Computed values

- Bi2Te3-type In2Te3: r2SCAN with spin-orbit coupling band gap by r2SCAN with spin-orbit coupling 0.00 eV
- RaTiS3 (space group No. 194): r2SCAN with spin-orbit coupling band gap by r2SCAN with spin-orbit coupling 0.00 eV